Computed values

With DFT-r2SCAN, we obtain for trigonal FeMnSe2 [P-3m1] a crystallographic density D_x of 6.00 g/cm³ and a cohesive energy of 3.81 eV/atom.
As measured, K2O2 (Cmce) has a density of 2.4 g/cm³. With DFT-r2SCAN, we obtain for orthorhombic K2O2 [Cmce] a crystallographic density D_x of 2.44 g/cm³, an E_compound − E_competing phases of -91 meV/atom and a cohesive energy of 3.03 eV/atom.
With DFT-r2SCAN, we obtain for trigonal GeINaO6 [P312] a crystallographic density D_x of 4.72 g/cm³, an E_compound − E_competing phases of 11 meV/atom and a cohesive energy of 3.71 eV/atom.
With DFT-r2SCAN, we obtain for tetragonal Au2CaSiZn [P4/nmm] a crystallographic density D_x of 9.02 g/cm³, a cohesive energy of 3.54 eV/atom and an electronic DOS g(E_F) of 0.45 per eV per atom.
Calculations on monoclinic CoNa2O4Zn [Pc] with DFT-r2SCAN yield a crystallographic density D_x of 3.63 g/cm³, an E_compound − E_competing phases of 31 meV/atom and a cohesive energy of 3.95 eV/atom.
Calculations on orthorhombic Cs2HgS4Sn [Fddd] with r²SCAN+rVV10 yield a crystallographic density D_x of 4.45 g/cm³, an E_compound − E_competing phases of 56 meV/atom and a cohesive energy of 3.13 eV/atom.
With r²SCAN+rVV10, we obtain for orthorhombic BrCa2Cl5Cs2 [Amm2] a crystallographic density D_x of 3.25 g/cm³, an E_compound − E_competing phases of 29 meV/atom and a cohesive energy of 3.98 eV/atom.
Calculations on tetragonal CoCsFeO4 [I-4] with DFT-r2SCAN yield a crystallographic density D_x of 3.76 g/cm³, an E_compound − E_competing phases of 32 meV/atom and a cohesive energy of 4.58 eV/atom.
With DFT-r2SCAN, we obtain for La2IrO6 [P2/c] a crystallographic density D_x of 7.06 g/cm³, an E_compound − E_competing phases of 43 meV/atom and a cohesive energy of 5.99 eV/atom.
In experiments on In4Sn3O12 (rhombohedral, R-3), the density is 7.303 g/cm³ (calculated X-ray density, X-ray diffraction). Calculations on In4Sn3O12 [P-1] with DFT-r2SCAN yield a crystallographic density D_x of 7.22 g/cm³, an E_compound − E_competing phases of 34 meV/atom and a cohesive energy of 4.64 eV/atom.
Calculations on beta-I2Zr with r²SCAN+rVV10 yield a crystallographic density D_x of 5.94 g/cm³, an E_compound − E_competing phases of -58 meV/atom and a cohesive energy of 4.01 eV/atom.
Calculations on trigonal CrMnO6Sb [P312] with DFT-PBE yield a crystallographic density D_x of 5.76 g/cm³, an E_compound − E_competing phases of 82 meV/atom and a cohesive energy of 4.82 eV/atom.